r2SCAN+SOC predicts that intermetallic AuCu₅Zn₂ in Pbam has a density of states within about 0.4 eV of the Fermi level of 0.278 states/eV per atom.
optB88-vdW gives the (11-20) surface of CoPt3 in R-3m (8.2 Å film) (remark: doubtful: it includes the strain energy of another functional's geometry) a surface energy of 2.4 J/m².
mBEEF predicts that a (101̄0) slab of aluminum niobium carbide AlNbC₂ in R3̄m (9.0 Å film) (remark: doubtful: it includes the strain energy of another functional's geometry) has a surface energy of 2.9 J/m².
hybrid DFT (HSE06) gives Ni3ZnO7 in R-3 a lattice constant a of 7.331 Å and a lattice constant c of 14.31 Å.
DFT (LDA) gives Mg substituting for Ag in Ca3Pd2Ag in P4/mmm (1 in 4) a density of states within about 0.4 eV of the Fermi level of 0.417 states/eV per atom.
vdW-DF-cx predicts that a neutral As vacancy (site 3 of 3) in Ca2Pt3CuAs4 in P-4m2 (30-atom cell) has a density of states within about 0.4 eV of the Fermi level of 0.435 states/eV per atom.
optB88-vdW predicts that the neutral Snᵢ defect in niobium tin platinum sulfide NbSnPt₂S₈ in C2/m (24-atom cell) (remark: doubtful: the average over energy may be far from the value at the Fermi level itself, and can even change the other way) has a density of states within about 0.4 eV of the Fermi level of 0.315 states/eV per atom.
r2SCAN+SOC predicts that the neutral V_Pd defect (site 1 of 5) in intermetallic Pd₁₂Sn₃Bi in P4/mmm (32-atom cell, from the pure elements) (remark: doubtful: it includes the strain energy of another functional's geometry) has a formation energy of 1.3 eV.
SevenNet-l3i5 (machine-learned potential) gives the potassium aluminum sulfide KAlS₂ in C2/c a bulk modulus of 16 GPa.
DFT-PBEsol gives intermetallic La₂CuSn₆ in Amm2 (remark: doubtful) a density of states within about 0.2 eV of the Fermi level of 0.217 states/eV per atom.
hybrid DFT (HSE06) predicts that intermetallic Mn₂Fe₂Co₃Ni₉ in Pmm2 has a density of states within about 0.4 eV of the Fermi level of 0.253 states/eV per atom, a spin polarisation near the Fermi level of -24.26 % and a largest spin moment on one atom of 3.989 μB.
DFT (r2SCAN) gives a (1 1 0) slab of Ag₂GeTe₃ in Cmc2₁ (6.6 Å film) a surface energy of 0.2 J/m².